First-principles data

* titanium nitride Ti2N (No. 136), bound S–vacancy pair, with the vacancy on the N site,, S adjacent to 6 Ti: DFT-r2SCAN (remark: not checked against measurements; the lowest interstitial has a host atom off its site, which may take a high barrier to reach; in the undisturbed crystal it would dissolve less, bind to vacancies more strongly and perhaps move faster) binding energy of interstitial S to the vacancy (positive if they attract, without zero-point energy) 1.93 eV, binding energy of interstitial S to the vacancy (positive if they attract, with zero-point energy) 1.93 eV
* titanium silicide Ti5Si3 (No. 193), bound S–vacancy pair, with the vacancy on the Si site,, S with 9 Ti and 2 Si neighbors: r2SCAN+rVV10 on rescaled r2SCAN geometries (remark: not checked against measurements) binding energy of interstitial S to the vacancy (positive if they attract, without zero-point energy) 1.85 eV, binding energy of interstitial S to the vacancy (positive if they attract, with zero-point energy from r2SCAN) 1.87 eV